Computed values

We ran optB88-vdW//rev-vdW-DF2 on CH3C(CH2)CH3* on Si-terminated t-MoSi2(112) (remark: the same calculation in rev-vdW-DF2 missed its lab check on binding energies) and found that its harmonic free energy of adsorption at 10 Pa (200 °C) is 0.18 eV, its harmonic free energy of adsorption at 10 Pa (300 °C) is 0.45 eV and its harmonic free energy of adsorption at 10 Pa (400 °C) is 0.73 eV.